Simulation summary

Within hybrid DFT (HSE06), the $\mathrm{Cl_{O}}$–$\mathrm{Y_{Al}}$ complex in corundum (alumina) (in its lowest form at each charge) (remark: the supercell may bias an open shell's anisotropy; not checked against measurements) is found to have a minimum eigenvalue of the elastic dipole tensor P(q = +2), electron chemical potential at the VBM (positive for a defect that expands the host) of 30.7 eV, a second-largest principal value of the elastic dipole tensor P$_{ij}$ at q = +2 with the Fermi level at the valence band edge (positive sign for expansion) of 37.1 eV and a highest elastic dipole principal value for the defect with charge +2, Fermi level at the top of the valence band (expansion positive) of 50.9 eV. The $\mathrm{Al_{Zr}}$–$\mathrm{Ge_{Zr}}$ complex in monoclinic zirconia (in its lowest form at each charge) was studied in DD-r2SCAN (remark: not checked against measurements), where its minimum eigenvalue of the elastic dipole tensor P(q = -1), electron chemical potential at the VBM (positive for a defect that expands the host) equals -21.9 eV, its second-largest principal value of the elastic dipole tensor P$_{ij}$ at q = -1 with the Fermi level at the valence band edge (positive sign for expansion) equals -8.8 eV and its highest elastic dipole principal value for the defect with charge -1, Fermi level at the top of the valence band (expansion positive) equals 1.0 eV. The $\mathrm{F_{C}}$–$\mathrm{Ga_{Si}}$ complex in 4H-silicon carbide in P6$_{3}$mc (in its lowest form at each charge) was studied in DD-r2SCAN (remark: not checked against measurements), where its P$_{min}$ (q = 0), lowest principal value of the elastic dipole tensor P$_{ij}$ (P > 0 for expansion) equals -1.6 eV, its intermediate principal elastic dipole component, charge 0 (sign convention: positive = expansive) equals 10.5 eV and its largest principal value of the elastic dipole tensor in charge state 0 (positive for lattice expansion) equals 27.0 eV. C on O's site next to Nb on Hf's site in monoclinic HfO2 in P21/c (in its lowest form at each charge) was studied in hybrid DFT (HSE06) (remark: the supercell may bias an open shell's anisotropy; not checked against measurements), where its minimum eigenvalue of the elastic dipole tensor P(q = +2), electron chemical potential at the VBM (positive for a defect that expands the host) equals -3.1 eV, its second-largest principal value of the elastic dipole tensor P$_{ij}$ at q = +2 with the Fermi level at the valence band edge (positive sign for expansion) equals 2.2 eV and its highest elastic dipole principal value for the defect with charge +2, Fermi level at the top of the valence band (expansion positive) equals 5.6 eV. The point defect $\mathrm{Ta_{i}}$ in C-type yttrium oxide (in the lowest form on its migration path) was studied in DFT (r2SCAN) (remark: the supercell may bias an open shell's anisotropy; not checked against measurements), where its minimum eigenvalue of the elastic dipole tensor P(q = +2), electron chemical potential at the VBM (positive for a defect that expands the host) equals 10.9 eV, its second-largest principal value of the elastic dipole tensor P$_{ij}$ at q = +2 with the Fermi level at the valence band edge (positive sign for expansion) equals 10.9 eV and its highest elastic dipole principal value for the defect with charge +2, Fermi level at the top of the valence band (expansion positive) equals 15.1 eV. Within DD-r2SCAN, the point defect $\mathrm{Mo_{i}}$ in wurtzite gallium nitride in P6$_{3}$mc (in the lowest form on its migration path) (remark: the supercell may bias an open shell's anisotropy; not checked against measurements) is found to have a minimum eigenvalue of the elastic dipole tensor P(q = +3), electron chemical potential at the VBM (positive for a defect that expands the host) of 16.1 eV, a second-largest principal value of the elastic dipole tensor P$_{ij}$ at q = +3 with the Fermi level at the valence band edge (positive sign for expansion) of 28.0 eV and a highest elastic dipole principal value for the defect with charge +3, Fermi level at the top of the valence band (expansion positive) of 29.3 eV. The $\mathrm{As_{Si}}$–$\mathrm{Vac_{Si}}$ complex in α-quartz silica in P3$_{2}$21 (in its lowest form at each charge) was studied in hybrid DFT (HSE06) (remark: depends on the cell's size; the supercell may bias an open shell's anisotropy; not checked against measurements), where its minimum eigenvalue of the elastic dipole tensor P(q = +1), electron chemical potential at the VBM (positive for a defect that expands the host) equals -29.5 eV, its second-largest principal value of the elastic dipole tensor P$_{ij}$ at q = +1 with the Fermi level at the valence band edge (positive sign for expansion) equals -1.7 eV and its highest elastic dipole principal value for the defect with charge +1, Fermi level at the top of the valence band (expansion positive) equals 9.0 eV. F on O's site next to Sc on Hf's site in HfZrO4 in Pc (an ordered alloy, in its lowest form at each charge) was studied in DD-r2SCAN (remark: not checked against measurements), where its minimum eigenvalue of the elastic dipole tensor P(q = -2), electron chemical potential at the VBM (positive for a defect that expands the host) equals -0.6 eV, its second-largest principal value of the elastic dipole tensor P$_{ij}$ at q = -2 with the Fermi level at the valence band edge (positive sign for expansion) equals 13.5 eV and its highest elastic dipole principal value for the defect with charge -2, Fermi level at the top of the valence band (expansion positive) equals 15.1 eV.